First-principles data

| Formula | Symmetry | System | Functional | Remark | Electron affinity [eV] |
|---|---|---|---|---|---|
| Bi5SbS2Te7 | Cm | sheet, 2 layers | r²SCAN+D3(BJ) | - | 4.49 |
| (010)-oriented orthorhombic CsAu2P surface | Cmcm | 21.6 Å film | DFT-r2SCAN | - | 2.05 |
| (001)-oriented wolframite-type magnesium wolframate surface | P2/c | 9.9 Å film | DFT-PBEsol | - | 4.02 |
| (001)-oriented orthorhombic KLiCu2Cl4 surface | I222 | 12.0 Å film | rev-vdW-DF2 | doubtful: the result may owe much to the strain of another method's geometry | 3.29 |